When GaNbO4 (space group Cmmm) is calculated with HSE06@PBE, the calculated minimum direct energy gap is 3.473 eV.